Crystal  Symmetry  Case  Method  Remark  Result
underdense amorphous InGaZnO4 of density 5.24 g/cm³  -  In atom (neighbours O at 2.06, 2.07, 2.21 and 2.45 Å; H at 1.90 Å; nearest metal Zn at 2.80 Å; 1.9 Å from the defect) at an O vacancy holding one H (charge 0; as H on metal; the missing O was bonded to 1 In and 2 Zn; nearest metals Zn at 1.9 Å, In at 2.4 Å, Zn at 2.9 Å, Ga at 3.1 Å and Ga at 3.4 Å)  HSE06 on r²SCAN geometries  a learned potential made the glass; the structure isn't a minimum in HSE06; this form is never the stable one in HSE06  net s spin on the atom (in its PAW sphere) 0.012 electrons; net p spin on the atom (in its PAW sphere) 0.012 electrons; net d spin on the atom (in its PAW sphere) 0.003 electrons
β-Si3N4(0001) with 6.0 OH and 6.0 NH per nm², carrying the product of Ru(dmbd)(CO)3 → Ru(dmbd)(CO)2* + CO  -  reaction Ru(dmbd)(CO)2* + H2 → Ru(dmbd)(CO)2(H2) (which leaves the surface), 1.50 nm² supercell, gas pressure 10 Pa  transition-state theory on optB88-vdW//r²SCAN+rVV10  not checked against measurements; the slab has a lower form  Arrhenius activation energy of desorption of the gaseous product (250 °C) 0.54 eV; log10 of the rate constant of desorption of the gaseous product in s⁻¹ (250 °C) 12.2
quartz (SiO2)  P3221, #154  O_i-O_i pair, charge state -2  r²SCAN  -  Bader charge of O (one atom 3.4 Å from the defect's centre) -1.61 e; Bader charge of O (mean over 3 atoms 3.5 Å from the defect's centre) -1.61 e; Bader charge of O (one atom 4.7 Å from the defect's centre) -1.60 e
the reaction CCHCHCHCHC* + O* → CCHCHCCHC* + OH* on Ru(0001)  -  -  harmonic transition-state theory on RPBE//rev-vdW-DF2  -  log10 of the forward rate constant in s⁻¹ (200 °C, per site at unit coverages) 0.0; log10 of the forward rate constant in s⁻¹ (300 °C, per site at unit coverages) 2.4; log10 of the forward rate constant in s⁻¹ (400 °C, per site at unit coverages) 4.2; log10 of the backward rate constant in s⁻¹ (300 °C, per site at unit coverages) 5.4
amorphous In-Ga-Zn oxide (In:Ga:Zn = 1:2:1)  -  Ga atom (bonded to 4 O; to 5 O without the defect; 3.78 Å from the defect) at an O vacancy holding one H (charge -1; as H on metal; the missing O was bonded to 2 In and 1 Ga; nearest metals Ga at 1.6 Å, In at 1.9 Å, In at 2.3 Å, In at 3.2 Å and Zn at 3.3 Å)  HSE06 on r²SCAN geometries  such values missed their lab check; a learned potential made the glass; metals trap two of the electrons, and in HSE06 such forms are almost never as stable as charge +1  quadrupole coupling C_Q of ⁷¹Ga 22.0 MHz
Al_6/CH3–Si(111) (one CH3 on each top-layer Si atom)  -  best structure from the search, no reaction with the substrate  GGA-PBEsol  the same calculation in r2SCAN+rVV10 missed its lab check  binding energy per atom against isolated adatoms (positive if bound) 2.00 eV; energy per atom relative to the bulk metal 1.55 eV; binding energy per atom against free atoms (positive if bound) 2.26 eV; energy to split into adsorbed clusters of 4 and 2 atoms 4.24 eV; energy to split into adsorbed clusters of 3 and 3 atoms 4.32 eV
monoclinic HfO2  -  Nb_Hf-V_O pair, oxygen site having 4 hafnium neighbours, mean distance 2.20 Å, excess of spin-up over spin-down worth 1 μB at charge -2 and 2 μB at charge -3, charge -3 relaxed to a metastable form  HSE  one charge would lose its carrier to a band; the host also self-traps holes; such energies were too low in their lab check  vertical emission energy if radiative (hole capture at charge -3) 4.91 eV
4H-SiC  P63mc, #186  Au_Si, 4H structure, hexagonal Si lattice site, charge-neutral, spin moment 3 μB per defect, 1×10²⁰ defects per cm³, orientation-averaged  HSE06 (partly with r²SCAN force constants) + T-matrix and Boltzmann transport  the same calculation in r2SCAN missed its lab check; leaves out scattering by the defect's spin or reorientation; from a small supercell, whose images affect the defect strongly  lattice thermal conductivity at 300 K (free paths limited by boundaries to 20 nm) 26.1 W/(m K); lattice thermal conductivity at 300 K (free paths limited by boundaries to 100 nm) 57.2 W/(m K); lattice thermal conductivity at 300 K (free paths limited by boundaries to 1000 nm) 91.1 W/(m K)
aqueous cleavage of the Si-Si bond of SiH(OH)-SiH2 in the ring SiH(OH)(SiH2)4 (a cluster model of amorphous silicon) by HF  -  plus 3 explicit H2O, etchant conc. 1 M, proceeding associatively  ωB97M-V/SMD//B3LYP-D4  this method missed its lab check  gas-phase electronic part of the Gibbs energy barrier at 25 °C 58.3 kJ/mol; continuum solvation part of the Gibbs energy barrier at 25 °C -46.5 kJ/mol; zero-point part of the Gibbs energy barrier at 25 °C 5.2 kJ/mol; thermal enthalpy part of the Gibbs energy barrier at 25 °C 1.1 kJ/mol; entropic (-TΔS) part of the Gibbs energy barrier at 25 °C 48.0 kJ/mol
Mo  Im-3m, #229  under [111] uniaxial compressive stress  r²SCAN  -  lowest phonon frequency (over a small supercell's wavevectors without the translations, negative if imaginary, at 8% compressive strain) 1.98 THz; lowest phonon frequency (over a small supercell's wavevectors without the translations, negative if imaginary, at 10% compressive strain) 1.02 THz
rhombohedral InGaZnO4 (R3m) with Ti substituting for 25% of the In (3.1×10²¹ dopants per cm³)  -  non-SOC calculation, crystal with distinct Ga and Zn layers, ordered array of charge-neutral dopants, undoped lattice constants from r2SCAN  TASK on r²SCAN geometries  not checked against measurements; one dopant per cell can't show mixed charge states; dopant states pin the Fermi level, so the carrier count is an estimate  number of free electrons per dopant 0.06
H atom transfer from adsorbed Ni(CH2CHCH2) to the Si-terminated NiSi2(111) surface, leaving Ni(CH2CCH2)*  -  -  harmonic transition-state theory on r²SCAN+rVV10//rev-vdW-DF2  the same calculation in rev-vdW-DF2 missed its lab check on barriers; the barrier may be too low, as DFT didn't follow the whole path  log10 of the forward rate constant in s⁻¹ (200 °C) -4.1; log10 of the forward rate constant in s⁻¹ (300 °C) -0.9; log10 of the forward rate constant in s⁻¹ (400 °C) 1.3; log10 of the backward rate constant in s⁻¹ (300 °C, per site at unit coverages) 5.1
vacant O site near the interface of SiO2 on the (001) surface of Si0.5Ge0.5 strained to Si  -  at a depth of 2.7 Å in amorphous SiO2 from interface 1, 2-fold coordinated by Si  HSE  one site in one model; shallow levels aren't counted  stable charge across the gap of Si0.5Ge0.5 0.00 e
amorphous Al2O3 with 7.2×10¹⁴ F atoms/cm²  -  reaction Al* + 3 F* + 2 HCl(g) → Al vacancy + AlFCl2(g) + 2 HF(g) at a top Al atom (originally bonded to 2 O and 2 F), 1.11 nm² surface cell  RPBE//r²SCAN+rVV10  r2SCAN+rVV10 missed its lab check on which materials etch; one patch of a glass that a learned potential made; the surface is metastable, as it has a lower form  overall reaction energy per atom removed 2.15 eV
polar Pca2₁ HfO2 with cation-site fractions of 6.25% La and 6.25% Nb  -  zero external stress, single Hf28La2Nb2O64 SQS cell, concerted ferroelectric switching via tetragonal geometry  r²SCAN+rVV10  not checked against measurements; the tetragonal structure is distorted  switching barrier 54.7 meV per formula unit; energy of the reversed state relative to the start, with the dopants left in place -5.6 meV per formula unit; spontaneous polarization (half the charge switched along c) 52.3 μC/cm²
amorphous In-Ga-O with In:Ga = 1:2  -  O atom (bonded to 2 In and 2 Ga; 3.59 Å from the defect) at an O vacancy (charge +2; the missing O was bonded to 1 In and 2 Ga; nearest metals Ga at 2.1 Å, In at 2.1 Å, Ga at 2.2 Å, Ga at 2.6 Å and Ga at 3.4 Å)  HSE06 on r²SCAN geometries  such values missed their lab check; a learned potential made the glass; includes a lasting rearrangement of the glass  quadrupole coupling C_Q of ¹⁷O 3.54 MHz